Simulation summary

We ran r²SCAN+U on CaFeNa<sub>2</sub>O<sub>4</sub> in I-4 and found that its effective mass of electrons in the (001) plane is 4.4 m0 and its m<sub>e</sub>*[001] is 6.7 m0.
When KLiPu<sub>2</sub>S<sub>4</sub> in Cmcm is calculated with r²SCAN, the electron effective mass along a is 1.3 m0, the b-axis electron effective mass is 2.9 m0 and the m<sub>e</sub>*[001] is 8.0 m0.
When HK<sub>2</sub>SbSn in P2<sub>1</sub>/m is calculated with r²SCAN+rVV10, the b-axis electron effective mass is 0.093 m0, the electron effective mass at 6° from [10−1] is 0.26 m0 and the conduction-band effective mass 23° off the bc-plane normal is 1.8 m0.
When Na2MnIr2S6 in C2/m is calculated with r²SCAN, the b-axis electron effective mass is 1.2 m0, the conduction-band effective mass 15° off the bc-plane normal is 4.8 m0 and the electron effective mass in a direction tilted 15 degrees from the c axis is 7.1 m0.
We ran r²SCAN+U on PbMo3(BO3)4 in C2 and found that its electron effective mass along a is 1.4 m0 and its b-axis electron effective mass is 14 m0.
When C<sub>4</sub>H<sub>6</sub>N<sub>2</sub>OS in P2<sub>1</sub>2<sub>1</sub>2<sub>1</sub> is calculated with r²SCAN+rVV10, the electron effective mass along a is 2.7 m0, the b-axis electron effective mass is 6.2 m0 and the m<sub>e</sub>*[001] is 13 m0.
We ran r²SCAN+rVV10 on C<sub>7</sub>H<sub>11</sub>Cl<sub>3</sub>O in P-1 and found that its conduction-band effective mass 6° off the bc-plane normal is 3.4 m0, its electron effective mass at 14° from [011] is 11 m0 and its electron effective mass at 18° from [01−1] is 18 m0.
When Br<sub>2</sub>ITl in R-3m is calculated with r²SCAN+rVV10, the effective mass of electrons in the (001) plane is 1.3 m0 and the m<sub>e</sub>*[001] is 0.28 m0.
When Li<sub>3</sub>MgNi<sub>3</sub>O<sub>8</sub> in P1 is calculated with r²SCAN+U, the electron effective mass m<sub>e</sub>* at 4° from a is 1.4 m0, the electron effective mass along a direction 3° from the reciprocal axis c* is 2.0 m0 and the conduction-band effective mass 5° off the ac-plane normal is 3.7 m0.
When UO2(OH)2 in Cmce is calculated with r²SCAN+rVV10, the m<sub>e</sub>*[001] is 2.9 m0 and the electron effective mass along a is 3.0 m0.
We ran r²SCAN+rVV10 on C<sub>10</sub>H<sub>9</sub>NO<sub>2</sub>Se in P-1 and found that its electron effective mass at 10° from [1−10] is 6.2 m0, its electron effective mass at 22° from [111] is 11 m0 and its electron effective mass along a direction 17° from the reciprocal axis c* is 25 m0.
When β-K3AlF6 in I4/m is calculated with r²SCAN, the effective mass of electrons in the (001) plane is 0.56 m0 and the m<sub>e</sub>*[001] is 0.57 m0.
We ran r²SCAN on FePtSn<sub>2</sub>Ta<sub>2</sub> in I-42d and found that its effective mass of electrons in the (001) plane is 0.35 m0 and its m<sub>e</sub>*[001] is 0.38 m0.
We ran r²SCAN on Cs<sub>2</sub>KO<sub>5</sub>Pu in Immm and found that its electron effective mass along a is 2.0 m0 and its b-axis electron effective mass is 23 m0.
When ErS<sub>8</sub>Sm<sub>3</sub>Tl<sub>4</sub> in R-3m is calculated with r²SCAN+rVV10, the effective mass of electrons in the (001) plane is 0.80 m0 and the m<sub>e</sub>*[001] is 6.5 m0.
When Li3 Pm2 Pr1 Te6 in C2/m is calculated with r²SCAN+rVV10, the electron effective mass along a direction 2° from the reciprocal axis c* is 0.43 m0 and the electron effective mass perpendicular to that direction is 0.36 m0.